| compound | space group | system | theory | remark | result |
|---|---|---|---|---|---|
| cubic yttria | Ia3̄, No. 206 | Ca–vacancy complex (Ca_Y–V_O), lowest-energy structure taken separately for each charge | DD-r²SCAN | not checked against measurements | transition level above valence band (0/-1) 5.43 eV; pressure coefficient of the transition level's height above the valence band (0/-1) 12 meV/GPa; pressure coefficient of the transition level's depth below the conduction band (0/-1) 17 meV/GPa |
| adjacent Nb_Mo–C_S complex in free-standing monolayer 2H-MoS₂ | - | - | rev-vdW-DF2 | such values missed their lab check | transition level above valence band (-1/-2) 2.30 eV; transition level below conduction band (-1/-2) -0.58 eV; transition level relative to the vacuum level (-1/-2) -3.86 eV |
| cubic Sc2O3 | Ia-3 | interstitial Ru | DD-RSH-CAM | a lower state may be missing; less sure for a partly filled d or f shell; the host's gap may be too wide; this method missed its lab check | transition level above valence band (+3/+2) 2.32 eV; transition level below conduction band (+3/+2) 4.95 eV; transition level above valence band (+2/+1) 4.88 eV; transition level below conduction band (+2/+1) 2.40 eV; transition level above valence band (+1/0) 5.73 eV; transition level below conduction band (+1/0) 1.55 eV |
| HZO | Cmmm, No. 65 | Pt dopant on a Hf site (Pt_Hf) | r²SCAN with HSE06 band edges | spin-orbit coupling matters here, and is left out; less sure for a partly filled d or f shell; the host's gap may be too narrow | transition level above valence band (+2/+1) 0.64 eV; transition level below conduction band (+2/+1) 4.66 eV; transition level above valence band (+1/0) 1.04 eV; transition level below conduction band (+1/0) 4.25 eV; transition level above valence band (-2/-4) 3.77 eV; transition level below conduction band (-2/-4) 1.52 eV |
| atomic Co incorporated interstitially in a-C:H ([H] = 36 at.%) | - | energetically preferred site of each cell, arithmetic mean over cells | r2SCAN meta-GGA | not checked against measurements; the glass is a bond-switching model; charge or spin leaves the guest in some cells | transition level above valence band (+1/0) 0.41 eV; transition level above valence band (0/-1) 1.96 eV |
| diamond-cubic germanium | - | Si-vacancy complex (Si_Ge–V_Ge), total magnetic moment 2 μB for q = -2 and 1 μB for q = -3 | HISS | the spin is unsure; the pair isn't bound at some charges; this method missed its lab check | transition level above valence band (-2/-3) 0.78 eV; transition level below conduction band (-2/-3) 0.28 eV |
| orthorhombic antimony triselenide | Pnma, No. 62 | Au dopant on a Sb site (Au_Sb), Wyckoff position 4c, coordinated by 6 Se at an average distance of 2.95 Å | G0W0@r²SCAN + r²SCAN+rVV10 relaxation energies | spin-orbit coupling matters here, and is left out; less sure for a partly filled d or f shell; a charge may not be stable; not converged with the cell's size; not checked against measurements | transition level above valence band (0/-1) 0.61 eV; transition level above valence band (-1/-2) 0.65 eV |
| isolated Hf adatom on an unsupported 1T-HfS₂ monolayer | - | - | rev-vdW-DF2 | such values missed their lab check | transition level above valence band (0/-1) 1.15 eV; transition level below conduction band (0/-1) 0.07 eV; transition level relative to the vacuum level (0/-1) -5.37 eV; transition level above valence band (-1/-2) 1.55 eV; transition level below conduction band (-1/-2) -0.33 eV; transition level relative to the vacuum level (-1/-2) -4.97 eV |
| BN | F-43m | interstitial H, net spin 1 μB at charge 0 and 0 μB at charge -1, in a metastable form at charge -1 | r2SCAN meta-GGA | this method missed its lab check | transition level above valence band (0/-1) 4.65 eV; transition level below conduction band (0/-1) 0.35 eV |
| luzonite-type Ga₃AlAs₄ | - | Ta dopant on a Ga site (Ta_Ga), chemically ordered alloy | r²SCAN with HSE06 band edges | spin-orbit coupling matters here, and is left out; less sure for a partly filled d or f shell | transition level above valence band (+1/0) 0.72 eV; transition level below conduction band (+1/0) 0.95 eV |
| cubic indium(III) phosphide | F4̄3m, No. 216 | Tc dopant on an In site (Tc_In), total magnetic moment 1 μB for q = +1 and 0 μB for q = 0 | DD-r²SCAN | - | transition level above valence band (+1/0) 0.47 eV; transition level below conduction band (+1/0) 1.01 eV |
| an extra Al atom in amorphous sp²-bonded BN | - | mean over cells' lowest sites | DD-PBE0 on r²SCAN geometries | not checked against measurements; the glass is a bond-switching model; charge or spin leaves the guest in some cells; an electronic state is unsure; a charge between them is left out, as it didn't stay on the guest | transition level above valence band (+3/+1) 0.26 eV |